Within DFT (LDA), the (001) surface of CsTl2NbTe4 (I-42m) (4.5 Å film) (remark: doubtful: it includes the strain energy of another functional's geometry) is found to have a surface energy γ of 0.17 J/m2. Oxygen-site fluorine (FO) in barium cuprate (P4/mmm, #123) (1/16 substitution) was studied in optB88-vdW (remark: doubtful: it includes the strain energy of another functional's geometry), where its substitution energy equals -2.09 eV. ordered Sb2Te0.5Se2.5 (Cm, #8) was studied in BEEF-vdW, where its bulk modulus equals 16 GPa. Within BEEF-vdW, nickel-site gallium (GaNi) in Nb3NiS6 (P6_322, #182) (1/4 substitution) is found to have a density of states within about 0.4 eV of the Fermi energy of 0.451 states/eV per atom, a spin polarization ratio near the Fermi energy of -2.51 %, a total spin magnetic moment of the cell of 4.84 μB and a maximum atom-resolved spin moment of 0.904 μB. A (010)-oriented surface of Co4Fe4NiPt (Amm2, #38) (3.6 Å thick) was studied in BLYP, where its density of states within about 0.2 eV of the Fermi energy equals 1.341 states/eV per atom, its spin polarization ratio near the Fermi energy equals -71.82 % and its maximum atom-resolved spin moment equals 2.933 μB. Within DFT (r2SCAN), a (11-20)-oriented surface of CoNi2Si5W (P3m1, #156) (7.5 Å thick) is found to have an electron work function of 4.85 eV. CaRb2Se4Zn2 (C2/m, #12) was studied in SevenNet-l3i5 (machine-learned potential), where its bulk modulus equals 23 GPa. Within DFT (r2SCAN), a (010)-oriented surface of Ni5Ti (Cmmm, #65) (10.5 Å thick) is found to have a calculated energy gap of 0.00 eV. Iodine-site tellurium (TeI) in IMo3S3 (R-3, #148) (1/4 substitution) was studied in hybrid DFT (HSE06), where its substitution energy equals 0.70 eV. The (100) surface of NaAg2Cl3 (I4/mmm) (9.7 Å film) was studied in HISS, where its calculated Eg^dir equals 3.692 eV. Within hybrid DFT (HSE06), a (11-20)-oriented surface of CsS2Sc (R3m, #160) (13.4 Å thick) is found to have an ionisation energy of 4.26 eV. Within rev-vdW-DF2, the (001) surface of Ba4GeBr4 (C2/m) (10.0 Å film) is found to have a calculated energy gap of 0.56 eV.